At the G0W0@PBEsol level, hexagonal Mn2Ge (space group No. 189) (start: PBEsol) shows a G0W0/PBEsol hot-electron lifetime at 2 eV of 3.3 fs, a PBEsol+G₀W₀ inelastic mean free path (IMFP) of 2 eV electrons of 0.5 nm, a hole lifetime at 2 eV (G0W0 on PBEsol) of 2.6 fs, an inelastic mean free path λ_h for holes at 2 eV from one-shot GW with a PBEsol starting point of 0.3 nm, a PBEsol+G₀W₀ inelastic mean free path (IMFP) of 5 eV electrons of 0.6 nm and a λ_maj/λ_min for 2 eV electrons (G0W0/PBEsol) of 18.0.

According to G0W0@PBEsol, CoRh2 (space group Cm) has a G0W0/PBEsol hot-electron lifetime at 2 eV of 3.2 fs, a PBEsol+G₀W₀ inelastic mean free path (IMFP) of 2 eV electrons of 3.1 nm, a PBEsol+G₀W₀ inelastic mean free path (IMFP) of 5 eV electrons of 1.5 nm, a hole lifetime at 2 eV (G0W0 on PBEsol) of 2.5 fs, an inelastic mean free path λ_h for holes at 2 eV from one-shot GW with a PBEsol starting point of 0.6 nm and a λ_maj/λ_min for 2 eV electrons (G0W0/PBEsol) of 2.5.

At the G0W0@PBEsol level, orthorhombic Fe2Zn (space group No. 63) (start: PBEsol) shows a G0W0/PBEsol hot-electron lifetime at 2 eV of 3.0 fs, a PBEsol+G₀W₀ inelastic mean free path (IMFP) of 2 eV electrons of 1.2 nm, a hole lifetime at 2 eV (G0W0 on PBEsol) of 2.8 fs, an inelastic mean free path λ_h for holes at 2 eV from one-shot GW with a PBEsol starting point of 0.5 nm, a PBEsol+G₀W₀ inelastic mean free path (IMFP) of 5 eV electrons of 1.1 nm and a λ_maj/λ_min for 2 eV electrons (G0W0/PBEsol) of 18.4.

According to G0W0@PBEsol, Fe3Ni (space group Fm-3m) has a G0W0/PBEsol hot-electron lifetime at 2 eV of 2.7 fs, a PBEsol+G₀W₀ inelastic mean free path (IMFP) of 2 eV electrons of 0.9 nm, a PBEsol+G₀W₀ inelastic mean free path (IMFP) of 5 eV electrons of 1.0 nm, a hole lifetime at 2 eV (G0W0 on PBEsol) of 3.2 fs, an inelastic mean free path λ_h for holes at 2 eV from one-shot GW with a PBEsol starting point of 0.6 nm and a λ_maj/λ_min for 2 eV electrons (G0W0/PBEsol) of 31.0.

According to G0W0@PBEsol, cubic Fe2CoRh (space group No. 225) has a G0W0/PBEsol hot-electron lifetime at 2 eV of 2.0 fs, a PBEsol+G₀W₀ inelastic mean free path (IMFP) of 2 eV electrons of 1.6 nm, a PBEsol+G₀W₀ inelastic mean free path (IMFP) of 5 eV electrons of 1.1 nm, a hole lifetime at 2 eV (G0W0 on PBEsol) of 4.9 fs, an inelastic mean free path λ_h for holes at 2 eV from one-shot GW with a PBEsol starting point of 0.9 nm and a λ_maj/λ_min for 2 eV electrons (G0W0/PBEsol) of 18.0.

According to G0W0@PBEsol, tetragonal Fe3Co3Ni2 (space group No. 99) (start: PBEsol) has a G0W0/PBEsol hot-electron lifetime at 2 eV of 3.2 fs, a PBEsol+G₀W₀ inelastic mean free path (IMFP) of 2 eV electrons of 2.1 nm, a hole lifetime at 2 eV (G0W0 on PBEsol) of 3.1 fs, an inelastic mean free path λ_h for holes at 2 eV from one-shot GW with a PBEsol starting point of 0.5 nm, a PBEsol+G₀W₀ inelastic mean free path (IMFP) of 5 eV electrons of 1.4 nm and a λ_maj/λ_min for 2 eV electrons (G0W0/PBEsol) of 15.0.

According to G0W0@PBEsol, orthorhombic YZn2Ga (space group No. 63) (start: PBEsol) has a G0W0/PBEsol hot-electron lifetime at 2 eV of 8.2 fs, a PBEsol+G₀W₀ inelastic mean free path (IMFP) of 2 eV electrons of 4.3 nm, a hole lifetime at 2 eV (G0W0 on PBEsol) of 3.6 fs, an inelastic mean free path λ_h for holes at 2 eV from one-shot GW with a PBEsol starting point of 2.1 nm and a PBEsol+G₀W₀ inelastic mean free path (IMFP) of 5 eV electrons of 0.9 nm.

According to G0W0@PBEsol, cubic Fe3Pt (space group No. 223) has a G0W0/PBEsol hot-electron lifetime at 2 eV of 2.7 fs, a PBEsol+G₀W₀ inelastic mean free path (IMFP) of 2 eV electrons of 0.8 nm, a PBEsol+G₀W₀ inelastic mean free path (IMFP) of 5 eV electrons of 0.5 nm, a hole lifetime at 2 eV (G0W0 on PBEsol) of 3.5 fs, an inelastic mean free path λ_h for holes at 2 eV from one-shot GW with a PBEsol starting point of 0.5 nm and a λ_maj/λ_min for 2 eV electrons (G0W0/PBEsol) of 18.7.

At the G0W0@PBEsol level, SrAu4Zn (space group P-6m2) (start: PBEsol) shows a G0W0/PBEsol hot-electron lifetime at 2 eV of 7.2 fs, a PBEsol+G₀W₀ inelastic mean free path (IMFP) of 2 eV electrons of 4.9 nm, a hole lifetime at 2 eV (G0W0 on PBEsol) of 11.2 fs, an inelastic mean free path λ_h for holes at 2 eV from one-shot GW with a PBEsol starting point of 4.2 nm and a PBEsol+G₀W₀ inelastic mean free path (IMFP) of 5 eV electrons of 1.2 nm.

According to G0W0@PBEsol, tetragonal TiTaC2 (space group No. 141) (start: PBEsol) has a G0W0/PBEsol hot-electron lifetime at 2 eV of 6.3 fs, a PBEsol+G₀W₀ inelastic mean free path (IMFP) of 2 eV electrons of 2.2 nm, a hole lifetime at 2 eV (G0W0 on PBEsol) of 12.1 fs, an inelastic mean free path λ_h for holes at 2 eV from one-shot GW with a PBEsol starting point of 8.5 nm and a PBEsol+G₀W₀ inelastic mean free path (IMFP) of 5 eV electrons of 1.0 nm.

According to G0W0@PBEsol, tetragonal AgMnSe2 (space group No. 122) has a G0W0/PBEsol hot-electron lifetime at 2 eV of 2.3 fs, a PBEsol+G₀W₀ inelastic mean free path (IMFP) of 2 eV electrons of 0.4 nm, a PBEsol+G₀W₀ inelastic mean free path (IMFP) of 5 eV electrons of 0.9 nm, a hole lifetime at 2 eV (G0W0 on PBEsol) of 2.4 fs and an inelastic mean free path λ_h for holes at 2 eV from one-shot GW with a PBEsol starting point of 0.5 nm.

According to G0W0@PBEsol, tetragonal Fe2Pd (space group No. 139) has a G0W0/PBEsol hot-electron lifetime at 2 eV of 1.8 fs, a PBEsol+G₀W₀ inelastic mean free path (IMFP) of 2 eV electrons of 0.7 nm, a PBEsol+G₀W₀ inelastic mean free path (IMFP) of 5 eV electrons of 1.2 nm, a hole lifetime at 2 eV (G0W0 on PBEsol) of 2.9 fs, an inelastic mean free path λ_h for holes at 2 eV from one-shot GW with a PBEsol starting point of 0.6 nm and a λ_maj/λ_min for 2 eV electrons (G0W0/PBEsol) of 30.4.

At the G0W0@PBEsol level, tetragonal Mn3Ni2Zn (space group No. 123) shows a G0W0/PBEsol hot-electron lifetime at 2 eV of 2.5 fs, a PBEsol+G₀W₀ inelastic mean free path (IMFP) of 2 eV electrons of 0.8 nm, a PBEsol+G₀W₀ inelastic mean free path (IMFP) of 5 eV electrons of 0.9 nm, a hole lifetime at 2 eV (G0W0 on PBEsol) of 3.3 fs, an inelastic mean free path λ_h for holes at 2 eV from one-shot GW with a PBEsol starting point of 0.4 nm and a λ_maj/λ_min for 2 eV electrons (G0W0/PBEsol) of 19.9.

According to G0W0@PBEsol, orthorhombic Fe2Ni (space group No. 63) (start: PBEsol) has a G0W0/PBEsol hot-electron lifetime at 2 eV of 2.3 fs, a PBEsol+G₀W₀ inelastic mean free path (IMFP) of 2 eV electrons of 0.9 nm, a hole lifetime at 2 eV (G0W0 on PBEsol) of 2.9 fs, an inelastic mean free path λ_h for holes at 2 eV from one-shot GW with a PBEsol starting point of 0.5 nm, a PBEsol+G₀W₀ inelastic mean free path (IMFP) of 5 eV electrons of 1.2 nm and a λ_maj/λ_min for 2 eV electrons (G0W0/PBEsol) of 31.3.

At the G0W0@PBEsol level, tetragonal GaGe2 (space group No. 141) (start: PBEsol) shows a G0W0/PBEsol hot-electron lifetime at 2 eV of 15.5 fs, a PBEsol+G₀W₀ inelastic mean free path (IMFP) of 2 eV electrons of 10.7 nm, a hole lifetime at 2 eV (G0W0 on PBEsol) of 3.1 fs, an inelastic mean free path λ_h for holes at 2 eV from one-shot GW with a PBEsol starting point of 1.8 nm and a PBEsol+G₀W₀ inelastic mean free path (IMFP) of 5 eV electrons of 2.0 nm.

According to G0W0@PBEsol, trigonal Fe4CoCu (space group No. 156) has a G0W0/PBEsol hot-electron lifetime at 2 eV of 3.3 fs, a PBEsol+G₀W₀ inelastic mean free path (IMFP) of 2 eV electrons of 0.9 nm, a PBEsol+G₀W₀ inelastic mean free path (IMFP) of 5 eV electrons of 1.1 nm, a hole lifetime at 2 eV (G0W0 on PBEsol) of 3.8 fs, an inelastic mean free path λ_h for holes at 2 eV from one-shot GW with a PBEsol starting point of 0.5 nm and a λ_maj/λ_min for 2 eV electrons (G0W0/PBEsol) of 32.1.

According to G0W0@PBEsol, tetragonal Cu3Au2 (space group No. 139) (start: PBEsol) has a G0W0/PBEsol hot-electron lifetime at 2 eV of 15.7 fs, a PBEsol+G₀W₀ inelastic mean free path (IMFP) of 2 eV electrons of 21.1 nm, a hole lifetime at 2 eV (G0W0 on PBEsol) of 21.0 fs, an inelastic mean free path λ_h for holes at 2 eV from one-shot GW with a PBEsol starting point of 2.5 nm and a PBEsol+G₀W₀ inelastic mean free path (IMFP) of 5 eV electrons of 3.4 nm.

At the G0W0@PBEsol level, hexagonal Mn3Bi2Sb (space group No. 194) (start: PBEsol) shows a G0W0/PBEsol hot-electron lifetime at 2 eV of 2.3 fs, a PBEsol+G₀W₀ inelastic mean free path (IMFP) of 2 eV electrons of 1.1 nm, a hole lifetime at 2 eV (G0W0 on PBEsol) of 5.3 fs, an inelastic mean free path λ_h for holes at 2 eV from one-shot GW with a PBEsol starting point of 1.3 nm, a PBEsol+G₀W₀ inelastic mean free path (IMFP) of 5 eV electrons of 1.0 nm and a λ_maj/λ_min for 2 eV electrons (G0W0/PBEsol) of 8.8.

According to G0W0@PBEsol, trigonal Fe2Co (space group No. 164) has a G0W0/PBEsol hot-electron lifetime at 2 eV of 3.3 fs, a PBEsol+G₀W₀ inelastic mean free path (IMFP) of 2 eV electrons of 1.1 nm, a PBEsol+G₀W₀ inelastic mean free path (IMFP) of 5 eV electrons of 1.1 nm, a hole lifetime at 2 eV (G0W0 on PBEsol) of 4.4 fs, an inelastic mean free path λ_h for holes at 2 eV from one-shot GW with a PBEsol starting point of 0.8 nm and a λ_maj/λ_min for 2 eV electrons (G0W0/PBEsol) of 21.5.

At the G0W0@PBEsol level, orthorhombic Sc3Zr2 (space group No. 63) (start: PBEsol) shows a G0W0/PBEsol hot-electron lifetime at 2 eV of 3.2 fs, a PBEsol+G₀W₀ inelastic mean free path (IMFP) of 2 eV electrons of 0.7 nm, a hole lifetime at 2 eV (G0W0 on PBEsol) of 1.6 fs, an inelastic mean free path λ_h for holes at 2 eV from one-shot GW with a PBEsol starting point of 0.5 nm and a PBEsol+G₀W₀ inelastic mean free path (IMFP) of 5 eV electrons of 0.2 nm.

At the G0W0@PBEsol level, trigonal Cu2BN (space group No. 164) (start: PBEsol) shows a G0W0/PBEsol hot-electron lifetime at 2 eV of 10.6 fs, a PBEsol+G₀W₀ inelastic mean free path (IMFP) of 2 eV electrons of 9.4 nm, a hole lifetime at 2 eV (G0W0 on PBEsol) of 16.3 fs, an inelastic mean free path λ_h for holes at 2 eV from one-shot GW with a PBEsol starting point of 2.2 nm and a PBEsol+G₀W₀ inelastic mean free path (IMFP) of 5 eV electrons of 2.4 nm.

According to G0W0@PBEsol, cubic AgZn3 (space group No. 221) (start: PBEsol) has a G0W0/PBEsol hot-electron lifetime at 2 eV of 12.0 fs, a PBEsol+G₀W₀ inelastic mean free path (IMFP) of 2 eV electrons of 19.5 nm, a hole lifetime at 2 eV (G0W0 on PBEsol) of 12.8 fs, an inelastic mean free path λ_h for holes at 2 eV from one-shot GW with a PBEsol starting point of 15.1 nm and a PBEsol+G₀W₀ inelastic mean free path (IMFP) of 5 eV electrons of 4.5 nm.

At the G0W0@PBEsol level, hexagonal ScZr (space group No. 187) (start: PBEsol) shows a G0W0/PBEsol hot-electron lifetime at 2 eV of 3.1 fs, a PBEsol+G₀W₀ inelastic mean free path (IMFP) of 2 eV electrons of 0.8 nm, a hole lifetime at 2 eV (G0W0 on PBEsol) of 1.7 fs, an inelastic mean free path λ_h for holes at 2 eV from one-shot GW with a PBEsol starting point of 0.6 nm and a PBEsol+G₀W₀ inelastic mean free path (IMFP) of 5 eV electrons of 0.3 nm.

According to G0W0@PBEsol, hexagonal Al2Si (space group No. 194) (start: PBEsol) has a G0W0/PBEsol hot-electron lifetime at 2 eV of 11.5 fs, a PBEsol+G₀W₀ inelastic mean free path (IMFP) of 2 eV electrons of 14.7 nm, a hole lifetime at 2 eV (G0W0 on PBEsol) of 9.0 fs, an inelastic mean free path λ_h for holes at 2 eV from one-shot GW with a PBEsol starting point of 11.0 nm and a PBEsol+G₀W₀ inelastic mean free path (IMFP) of 5 eV electrons of 3.0 nm.